Simulation summary

zinc-blende GaP in F-43m, N_P–V_Ga, charge -2, spin 1/2, about C1 symmetry, nucleus: P with 4 Ga at 2.36 to 2.41 Å, 7.45 Å from the atom with the most spin by HSE06 hybrid DFT (remark: the isotropic part lacks core polarization) → isotropic hfcc a(³¹P) 30.5 MHz, axial hyperfine parameter b of phosphorus-31 (with A∥ = a + 2b) 12.3 MHz
zinc-blende InP in F-43m, In on P's site, charge -1, spin 1/2, about Cs symmetry, nucleus: P with 4 In at 2.56 to 2.57 Å, 4.26 Å from the atom with the most spin, mean of 2 alike by HSE06 hybrid DFT (remark: the isotropic part lacks core polarization) → isotropic hfcc a(³¹P) 83.1 MHz, axial hyperfine parameter b of phosphorus-31 (with A∥ = a + 2b) 20.1 MHz